As substituting for Zr in m-zirconium dioxide (charge -2, spin 1/2, about C1 symmetry, nucleus: Zr with 7 O at 2.06 to 2.28 Å, 3.16 Å from the atom with the most spin) was studied in HSE06 (remark: this charge is never the stable one; the isotropic part is numerically unsure by about 3 MHz; the isotropic part lacks core polarization), where its A(⁹¹Zr) principal value (smallest in magnitude) equals 4.61 MHz, its intermediate-magnitude principal value of the ⁹¹Zr hyperfine tensor equals 5.19 MHz and its A(⁹¹Zr) principal value (largest in magnitude) equals 5.90 MHz.